zinc-blende gallium monoarsenide, V_Ga, charge 0, spin 3/2, about C3v symmetry, nucleus: As with 4 Ga at 2.45 to 2.47 Å, 6.9 Å from the atom with the most spin, mean of 6 alike | PBEsol on HSE06 geometries (remark: not a gapped ground state in this method; the isotropic part lacks core polarization; in a test radical the isotropic part was over 25% off the all-electron value) | isotropic hyperfine coupling to arsenic-75 4.54 MHz | b(⁷⁵As) (anisotropic hf term, A∥ = a + 2b) 5.39 MHz